Cd2IBr (P3m1) was studied in r2SCAN, where its formation energy equals -0.6 eV/atom.
the La-Zn-Sn compound LaZnSn (P63/mmc) was studied in r²SCAN+rVV10, where its net magnetic moment equals 0.0 μB/atom.
PtGeP (P213) was studied in r2SCAN, where its density equals 9.67 g/cm³, its energy above competing phases equals 123 meV/atom, its cohesive energy equals 4.76 eV/atom and its states at Fermi level equals 0.65 per eV per atom.
Sr2HgPb (I4/mmm) was studied in r²SCAN+rVV10, where its formation energy equals -0.7 eV/atom.
Tl2SiF6 (Fm-3m) (gap: HSE06, wavelength: 589, thickness: 500) was studied in r2SCAN, where its calculated Kane energy of the transition across the least direct gap equals 4.21 eV.
the Th-Pd-Ga compound ThPdGa2 (Cmcm) was studied in r2SCAN, where its net magnetic moment equals 0.0 μB/atom.
Within r²SCAN+rVV10, ZrP2O6F2 (P-3m1) is found to have a static dielectric constant of 7.
Within r²SCAN+rVV10, Ta2CSe2 (P-3m1) is found to have a net magnetic moment of 0.0 μB/atom.